Compound	Space group	System	lab value	Theory	Remark	Result
PdNi2	I4/mmm	(101) surface, 12.9 Å film	-	PBE	-	work function 4.67 eV
GeBi2Te4	-	Te-site As (next to 3 Bi) in a sheet, 1 in 16	-	PBE	-	substitution energy 0.72 eV
monoclinic HfO2	P21/c	-	formation enthalpy -1117.6 kJ/mol (monoclinic, 298 K, combustion calorimetry)	PBEsol	-	energy of formation -3.67 eV per atom
In2GaP3	P3m1	(11-20) surface, 8.1 Å film	-	LDA	-	ionization potential 5.46 eV
BaMg2Sb2	P-3m1	(10-11) face, 11.2 Å film	-	PET-OMat-S (machine-learned potential)	-	surface energy 0.57 J/m²
Zr2Ni	I4/mcm	(101) face, 10.0 Å film	-	r2SCAN	-	surface energy 1.86 J/m²
ordered Hf0.6Ti0.4N	C2/m	N-site P (site 1 of 3), 1 in 15	-	PBEsol	-	density of states within about 0.4 eV of the Fermi level 0.386 states/eV per atom
ordered CdSe0.5S0.5	P-4m2	-	-	PBEsol	doubtful	mean electronic relative permittivity 8.142